1. Ta4N5 (space group I4/m), Zn on N's site, the lowest of the inequivalent sites: RPBE on r2SCAN geometries (remark: not checked against measurements) dissolution energy of Zn with bulk Zn and N2 as reference states 3.68 eV
2. TaN (space group P-6m2, No. 187), Sb at the Ta position (Sb_Ta), chemical potentials bounded by the elemental phases or spontaneous vacancy formation, competing compounds not considered: r2SCAN (remark: not checked against measurements) solution energy of Sb under Ta-rich conditions, relative to bulk Sb 6.11 eV, solution energy of Sb under N-rich conditions, relative to bulk Sb 3.46 eV
3. interstitial Ag impurity in carbon-doped silicon oxide (SiCOH) with 2 CH3 per 3 Si, q = +2, midgap Fermi level, mean over the most stable site in each supercell: PBEsol on r2SCAN geometries (remark: not checked against measurements; the glass is a bond-switching model) solution energy referenced to bulk Ag 6.19 eV, solution energy with a gas-phase Ag atom as reference 3.10 eV
4. single interstitial P atom in a-W4N, relaxed from the largest voids, site-averaged: RPBE on r2SCAN geometries (remark: not checked against measurements; a learned potential made the glass) solution energy referenced to bulk P -0.63 eV
5. Na2Si2O5 (amorphous), one triplet O2 molecule, most favorable site in one cell, center to nearest glass atom 2.32 Å before insertion, shortest contact after insertion 2.45 Å for O–Na: PBE0-D3(BJ) on r2SCAN+rVV10 geometries (remark: not checked against measurements; a learned potential made the glass; the search can miss sites where the gas takes an electron or reacts) ΔE_sol (free gas → dissolved state, negative if exothermic) 0.24 eV
6. IrO2 (space group P42/mnm, No. 136), B in an interstitial position (B_i), lowest-energy site, B coordinated by 4 O, B from B2H6 with H2 released: PBEsol on rescaled r2SCAN geometries (remark: not checked against measurements) heat of solution without zero-point correction 0.08 eV, solution energy including r2SCAN zero-point energy -0.21 eV
7. TiSi2 (space group Cmcm, No. 63), Nb at the Si position (Nb_Si), most stable of the symmetry-inequivalent sites: r2SCAN (remark: not checked against measurements) defect formation energy of dissolved Nb, chemical potentials fixed by bulk Nb and bulk Si 0.95 eV
8. Ni2Al3 (space group P-3m1, No. 164), Ti at the Al position (Ti_Al), most stable of the symmetry-inequivalent sites, chemical-potential limits from the pure elements or the onset of spontaneous vacancies, other compounds neglected: RPBE on r2SCAN geometries (remark: not checked against measurements) solution energy of Ti under Ni-rich conditions, relative to bulk Ti -0.33 eV, solution energy of Ti under Al-rich conditions, relative to bulk Ti 0.66 eV
9. an extra La atom in amorphous GeO2, charge +1, Fermi level at mid-gap, mean over cells' lowest sites: r2SCAN (remark: not checked against measurements; a learned potential made the glass) solution energy referenced to bulk La -6.69 eV, solution energy with a gas-phase La atom as reference -10.62 eV
10. Fe (space group Im-3m, No. 229), B at a vacancy trap site, FM, B with 14 Fe neighbors, vacancy formation energy included, B chemical potential from B2H6/H2: r2SCAN on rescaled RPBE geometries (remark: not checked against measurements; this functional tends to overestimate metals' moments) heat of solution without zero-point correction 0.86 eV, E_sol incl. RPBE ZPE 0.45 eV
11. OsAl (space group Pm-3m, No. 221), Sb at the Os position (Sb_Os): r2SCAN (remark: not checked against measurements) defect formation energy of dissolved Sb, chemical potentials fixed by bulk Sb and bulk Os 1.75 eV
12. TiSi (space group Pnma, No. 62), Sb at the Ti position (Sb_Ti), chemical potentials bounded by the elemental phases or spontaneous vacancy formation, competing compounds not considered: r2SCAN (remark: not checked against measurements) solution energy of Sb under Ti-rich conditions, relative to bulk Sb 5.39 eV, solution energy of Sb under Si-rich conditions, relative to bulk Sb 3.78 eV
13. an extra Co atom in borophosphosilicate glass with three B and two P to 14 Si, charge +1, Fermi level at mid-gap, mean over cells' lowest sites: HSE06 on r2SCAN geometries (remark: not checked against measurements; the glass is a bond-switching model) solution energy with a gas-phase Co atom as reference -2.63 eV
14. additional Mn atom in porous low-k organosilicate (SiCOH) containing two CH3 groups for every three Si, charge state q = 0, lowest-energy site per supercell, averaged over supercells: r2SCAN (remark: not checked against measurements; the glass is a bond-switching model) solution energy referenced to bulk Mn 2.23 eV, solution energy with a gas-phase Mn atom as reference -0.99 eV
15. Ti2AlC (space group P63/mmc, No. 194), N in an interstitial position (N_i), most favorable position, N surrounded by 3 Al and 2 Ti atoms, with respect to N in gaseous N2: RPBE on rescaled r2SCAN geometries (remark: not checked against measurements) heat of solution without zero-point correction -0.81 eV, solution energy including r2SCAN zero-point energy -0.78 eV
16. TiAlN2 (space group I41/amd), V on Al's site, an ordered alloy: PBEsol on r2SCAN geometries (remark: not checked against measurements) defect formation energy of dissolved V, chemical potentials fixed by bulk V and bulk Al -0.58 eV